Within DFT-r2SCAN, BaZnF4 (barium zinc fluoride) in Cmc21 is found to have a percentage change in lattice constant a for a volume change of 1% of 0.04, a Δb/b (%) per 1% ΔV/V of 0.53 and a percent change in lattice parameter c per 1% change in volume of 0.42.
Within DFT-r2SCAN, BiNbO4 (bismuth niobate) in Cmc21 is found to have a percentage change in lattice constant a for a volume change of 1% of 0.02, a Δb/b (%) per 1% ΔV/V of 0.48 and a percent change in lattice parameter c per 1% change in volume of 0.50.
P2TeO7 in P-1 was studied in r2SCAN+rVV10, where its percentage change in lattice constant a for a volume change of 1% equals 0.24, its Δb/b (%) per 1% ΔV/V equals 0.22 and its percent change in lattice parameter c per 1% change in volume equals 0.46.
Within DFT-r2SCAN, AlCrSe3 in Pnma is found to have a percentage change in lattice constant a for a volume change of 1% of 0.44, a Δb/b (%) per 1% ΔV/V of 0.22 and a percent change in lattice parameter c per 1% change in volume of 0.34.
CuCd2GaTe4 in I-42m was studied in r2SCAN+rVV10, where its percentage change in lattice constant a for a volume change of 1% equals 0.36 and its percent change in lattice parameter c per 1% change in volume equals 0.28.
Zr2S3 in C2/m was studied in DFT-r2SCAN, where its percentage change in lattice constant a for a volume change of 1% equals 0.32, its Δb/b (%) per 1% ΔV/V equals 0.30 and its percent change in lattice parameter c per 1% change in volume equals 0.36.
Within DFT-r2SCAN, ScAu4 in I4/m is found to have a percentage change in lattice constant a for a volume change of 1% of 0.36 and a percent change in lattice parameter c per 1% change in volume of 0.28.
Within DFT-r2SCAN, ScCoGe in Pnma is found to have a percentage change in lattice constant a for a volume change of 1% of 0.42, a Δb/b (%) per 1% ΔV/V of 0.29 and a percent change in lattice parameter c per 1% change in volume of 0.29.
Within DFT-r2SCAN, Y2Co3Al9 in Cmcm is found to have a percentage change in lattice constant a for a volume change of 1% of 0.31, a Δb/b (%) per 1% ΔV/V of 0.27 and a percent change in lattice parameter c per 1% change in volume of 0.42.
Rh2S3 (rhodium(III) sulfide) in Pbcn was studied in DFT-r2SCAN, where its percentage change in lattice constant a for a volume change of 1% equals 0.36, its Δb/b (%) per 1% ΔV/V equals 0.30 and its percent change in lattice parameter c per 1% change in volume equals 0.33.
NaPrO2 in I41/amd was studied in DFT-r2SCAN, where its percentage change in lattice constant a for a volume change of 1% equals 0.08 and its percent change in lattice parameter c per 1% change in volume equals 0.83.
LuCoGa5 in P4/mmm was studied in DFT-r2SCAN, where its percentage change in lattice constant a for a volume change of 1% equals 0.35 and its percent change in lattice parameter c per 1% change in volume equals 0.30.